Calculated properties

1. CaLa2Te4 (I-42d): r²SCAN+rVV10 density ρ 6.11 g/cm^3, formation energy with respect to competing phases 20 meV per atom, cohesive energy per atom 4.81 eV/atom
2. La3Ir2 (R-3): r2SCAN density ρ 9.98 g/cm^3, formation energy with respect to competing phases 5 meV per atom, cohesive energy per atom 5.93 eV/atom, density of states at the Fermi level 0.70 per eV per atom